Simulation summary

According to r²SCAN+U, TaFeBiNaO6 (R3, No. 146) has a maximum on-site magnetic moment of 3.97 μ_B, a saturation magnetization of 0.00 T and a magnetic energy difference ΔE = E_other − EFM (lowest-energy other order) of -15 meV per magnetic atom.

According to HSEsol, BeZn5Se4Br4 (P-42m, No. 111) has a formation enthalpy of -0.94 eV atom⁻¹.

According to DFT (r2SCAN), MgNa3P (P4/nmm, No. 129) has a volume per atom of 27.9 A^3/atom.

At the r²SCAN+rVV10 level, CuTlSe4 (P2_12_12_1, No. 19) shows a magnetic moment of 0.00 Bohr magnetons per atom.